First-principles data

We ran mBEEF on a neutral Nb-on-Ta antisite defect (Nb_{Ta}) (next to 8 W) in ordered Ta0.75Nb0.25W2 (P3m1) (36 atoms per supercell) and found that its density of states within about 0.4 eV of the Fermi level is 0.481 states/eV per atom.
We ran r²SCAN+rVV10 on a neutral Sn vacancy in K2NbSnO6 (Fm-3m) (40-atom cell) and found that its density of states within about 0.4 eV of the Fermi level is 0.329 states/eV per atom.
When a (11-20)-oriented surface of MgZn2N2 (P-3m1) (6.6-Å-thick slab) is calculated with HISS, the theoretical smallest direct gap is 2.477 eV.
We ran HSE06 on Ti2WB2 (P4/mbm) (remark: doubtful: it includes the strain energy of another functional's geometry) and found that its formation energy is -0.71 eV per atom.
We ran WC on 4H hexagonal silver and found that its density of states within about 0.4 eV of the Fermi level is 0.275 states/eV per atom.
We ran LDA on FeGeOS (P212121) and found that its density of states within about 0.4 eV of the Fermi level is 0.551 states/eV per atom, its spin polarisation near the Fermi level is -20.66 % and its largest spin moment on one atom is 1.154 μB.
When a (100)-oriented surface of La2ScTe2S2 (I4/mmm) (9.5-Å-thick slab) is calculated with r2SCAN, the mean distance to the nearest neighbour is 2.755 Å, the distance between the film's outermost nuclei is 7.804 Å and the shortest distance between two atoms is 2.396 Å.
We ran BEEF-vdW on a neutral Si vacancy defect (v_{Si}) (next to 10 Mo) in Mo10Si5P (C2) (32 atoms per supercell) and found that its density of states within about 0.4 eV of the Fermi level is 0.683 states/eV per atom.
We ran r2SCAN on a (100)-oriented surface of RbKPtTe2 (Imm2) (6.0-Å-thick slab) and found that its surface energy is 0.68 J/m².
When Sn substituting for Al in Sc3InAl2N6 (Pmmm) (1 in 8) is calculated with r2SCAN, the lattice constant a is 3.105 Å, the lattice constant b is 4.445 Å, the lattice constant c is 9.405 Å, the mean distance from the doped site to its 6 nearest neighbours is 2.232 Å and the change in volume per atom is 1.584 %.
When the (110) surface of Ba2HoNbO6 (Fm-3m) (5.9 Å film) is calculated with r2SCAN, the largest spin moment on one atom is 3.884 μB.
We ran r²SCAN+SOC on a sheet of TaMoS4 (Pc) (1 ML) and found that its density of states within about 0.2 eV of the Fermi level is 0.455 states/eV per atom.